We ran PBEsol on a freestanding sheet of Bi3AsSeSTe4 and found that its mean nearest-neighbor separation is 2.865 Å, its height difference Δz between the highest and lowest atoms is 7.355 Å, its lattice parameter along the a axis is 4.140 Å, its unit cell dimension b is 7.221 Å and its average As-site bond length (6 nearest neighbors) is 2.815 Å.
We ran r2SCAN on a freestanding sheet of SnCdSe2 (tin cadmium selenide) (in the SnHgSe2 lattice) and found that its mean nearest-neighbor separation is 2.624 Å, its height difference Δz between the highest and lowest atoms is 3.402 Å and its average Cd-site bond length (3 nearest neighbors) is 2.695 Å.
We ran PBEsol on SnGe2N4 (space group R3m) (shear strain of +2.4% between the [1-100] and [11-20] directions) and found that its mean nearest-neighbor separation is 1.977 Å, its distance from nitrogen to the closest atom in its first coordination shell is 1.910 Å and its distance from nitrogen to the furthest atom in its first coordination sphere is 2.141 Å.
We ran r2SCAN on HfTa2NbO8 (hafnium tantalum niobium oxide) (space group Imm2) (uniaxial ε_[010] = -3%, ε⊥ = 0) and found that its mean nearest-neighbor separation is 1.986 Å, its distance from tantalum to the closest atom in its first coordination shell is 1.915 Å and its distance from tantalum to the furthest atom in its first coordination sphere is 2.087 Å.
When WPtSi (tungsten platinum silicide) (space group Amm2) (in the WNiSi lattice) is calculated with PBE, the mean nearest-neighbor separation is 2.420 Å and the average first-shell bond length around the Pt site is 2.521 Å.
We ran PBEsol on a freestanding sheet of Ge2PBr (-1% in-plane biaxial strain) and found that its mean nearest-neighbor separation is 2.479 Å, its height difference Δz between the highest and lowest atoms is 8.524 Å, its distance from bromine to the closest atom in its first coordination shell is 2.656 Å and its distance from bromine to the furthest atom in its first coordination sphere is 2.656 Å.
When Sr2ZrSnO6 (strontium zirconium tin oxide) (space group I4/m) (in the Ba2ZrSnO6 lattice) is calculated with r2SCAN, the mean nearest-neighbor separation is 2.214 Å and the average Sr-site bond length (12 nearest neighbors) is 2.955 Å.
We ran rev-vdW-DF2 on ordered Sn0.5Ge0.5Se (space group Pmc2_1) (biaxially strained by +1.5% in the (001) plane, cell otherwise fixed) and found that its mean nearest-neighbor separation is 2.644 Å, its distance from selenium to the closest atom in its first coordination shell is 2.557 Å and its distance from selenium to the furthest atom in its first coordination sphere is 2.834 Å.
When ordered Sn0.5Ge0.5S (space group Pmn2_1) (shear strain of +4.5% between the [001] and [010] directions) is calculated with rev-vdW-DF2, the mean nearest-neighbor separation is 2.553 Å, the distance from tin to the closest atom in its first coordination shell is 2.652 Å and the distance from tin to the furthest atom in its first coordination sphere is 2.672 Å.
When hcp Pd (space group P63/mmc) (+2% biaxial strain in the (10-10) plane, other dimensions held) is calculated with PBEsol, the mean nearest-neighbor separation is 2.733 Å, the distance from palladium to the closest atom in its first coordination shell is 2.733 Å and the distance from palladium to the furthest atom in its first coordination sphere is 2.830 Å.
We ran PBEsol on GeSn2N4 (space group P2_1/m) (shear strain of +3.6% between the [100] and [010] directions) and found that its mean nearest-neighbor separation is 1.923 Å, its distance from nitrogen to the closest atom in its first coordination shell is 1.834 Å and its distance from nitrogen to the furthest atom in its first coordination sphere is 2.062 Å.
We ran PBEsol on Ti5Al2C3 MAX phase (uniaxial ε_[1-100] = +2%, ε⊥ = 0) and found that its mean nearest-neighbor separation is 2.250 Å, its distance from carbon to the closest atom in its first coordination shell is 2.063 Å and its distance from carbon to the furthest atom in its first coordination sphere is 2.204 Å.
When Pb2Zn2S3Se (space group P3m1) (in the Cd2Zn2S3Se lattice) is calculated with r2SCAN, the mean nearest-neighbor separation is 2.432 Å and the average Pb-site bond length (4 nearest neighbors) is 2.667 Å.
When LiAg7O4 (lithium silver oxide) (space group C2/m) (biaxially strained by +3% in the (100) plane, cell otherwise fixed) is calculated with PBEsol, the mean nearest-neighbor separation is 2.015 Å, the distance from silver to the closest atom in its first coordination shell is 2.063 Å and the distance from silver to the furthest atom in its first coordination sphere is 2.095 Å.
When ordered Ge0.5Si0.5O2 (space group Cmmm) (in the HfSiO4 lattice) is calculated with PBE, the mean nearest-neighbor separation is 1.912 Å and the average Ge-site bond length (6 nearest neighbors) is 2.004 Å.
When alpha-BFO (biaxially strained by +1.5% in the (0001) plane, cell otherwise fixed) is calculated with PBE, the mean nearest-neighbor separation is 2.029 Å, the distance from oxygen to the closest atom in its first coordination shell is 1.963 Å and the distance from oxygen to the furthest atom in its first coordination sphere is 2.544 Å.
We ran PBEsol on Ag5NiSn2 (space group Pmmn) (+1.6% biaxial strain in the (100) plane, other dimensions held) and found that its mean nearest-neighbor separation is 2.827 Å, its distance from silver to the closest atom in its first coordination shell is 2.805 Å and its distance from silver to the furthest atom in its first coordination sphere is 3.160 Å.
We ran PBE on ordered Sn0.5Si0.5O2 (space group C2) (biaxially strained by +3% in the (100) plane, cell otherwise fixed) and found that its mean nearest-neighbor separation is 1.712 Å, its distance from silicon to the closest atom in its first coordination shell is 1.627 Å and its distance from silicon to the furthest atom in its first coordination sphere is 1.641 Å.
When a freestanding sheet of Sn6MgZnO8 (tin magnesium zinc oxide) is calculated with PBEsol, the mean nearest-neighbor separation is 2.097 Å, the height difference Δz between the highest and lowest atoms is 2.403 Å, the distance from oxygen to the closest atom in its first coordination shell is 1.978 Å and the distance from oxygen to the furthest atom in its first coordination sphere is 2.249 Å.
When MnGa2SiO6 (space group P-6m2) (on the lattice of MnGa2GeO6) is calculated with PBEsol, the mean nearest-neighbor separation is 1.863 Å and the average Si-site bond length (5 nearest neighbors) is 1.793 Å.
When CdHgZnS3 (cadmium mercury zinc sulfide) (space group Imm2) (in the CdHgZnSe3 lattice) is calculated with PBEsol, the mean nearest-neighbor separation is 2.550 Å and the average S-site bond length (4 nearest neighbors) is 2.582 Å.
We ran PBE+D3(BJ) on BiTe (space group P-3m1) (+1.6% biaxial strain in the (0001) plane, other dimensions held) and found that its mean nearest-neighbor separation is 3.123 Å, its distance from tellurium to the closest atom in its first coordination shell is 3.094 Å and its distance from tellurium to the furthest atom in its first coordination sphere is 3.280 Å.
When MoSn3S8 (molybdenum tin sulfide) (space group R-3m) (biaxially strained by +2.4% in the (0001) plane, cell otherwise fixed) is calculated with r2SCAN, the mean nearest-neighbor separation is 2.510 Å, the distance from tin to the closest atom in its first coordination shell is 2.607 Å and the distance from tin to the furthest atom in its first coordination sphere is 2.627 Å.
When ordered In0.25Ga0.75Te (space group P3m1) (uniaxial ε_[1-100] = +1.5%, ε⊥ = 0) is calculated with rVV10, the mean nearest-neighbor separation is 2.679 Å, the distance from indium to the closest atom in its first coordination shell is 2.664 Å and the distance from indium to the furthest atom in its first coordination sphere is 2.874 Å.